Computed values

At the PBEsol+DMFT at 600 K with a fixed double counting level, Co5Ga3 (P4/mmm) (double counting: fixed, kelvin: 600) shows a smaller of the magnetic-ion shares of the valence and conduction band edge states in DMFT, taken as 0 when no gap exists or a wide band sets it of 0.0 %.